When the N-vacancy pair (NO–VAl) in theta-Al2O3 (charge +1, spin 1/2, on the Al site with 4 O at a mean 1.77 Å and the O site with 3 Al at a mean 1.83 Å, about C1 symmetry, nucleus: Al with 6 O at 1.85 to 2.00 Å, part of the defect, 2.73 Å from the atom with the most spin) is calculated with r2SCAN on HSE06 geometries (remark: the isotropic part lacks core polarization), the isotropic ²⁷Al hyperfine coupling a is -0.01 MHz and the axial ²⁷Al hyperfine coupling b (A∥ = a + 2b) is 0.75 MHz.
We ran DD-PBE0 on HSE06 geometries on Ge on Al's site next to interstitial H in wurtzite AlN (P63mc) (charge -1, spin 1/2, about Cs symmetry, nucleus: Al with 4 N at 1.84 to 1.91 Å, 3.3 Å from the atom with the most spin, mean of 2 alike) (remark: this charge is never the stable one; rough, as it's sensitive to the k-mesh; the isotropic part lacks core polarization) and found that its isotropic ²⁷Al hyperfine coupling a is -5.99 MHz and its axial ²⁷Al hyperfine coupling b (A∥ = a + 2b) is -0.40 MHz.